[ωB97X-D3(BJ)] vapor-phase ligand metathesis of HfHI3 with AlH3 giving HfH2I2 and AlH2I: d(Hf-I) for the reacting bond of reactant 1 = 2.64 Å, Mayer bond order of the reacting Hf-I bond in the first reactant = 1.23, Hirshfeld atomic charge on hafnium in reactant 1 = 0.46 e, reacting Al-H bond distance in reactant 2 = 1.59 Å, BO_Mayer(Al–H) of the reacting bond in reactant 2 = 0.95, Hirshfeld charge at the Al center of the second reactant = 0.49 e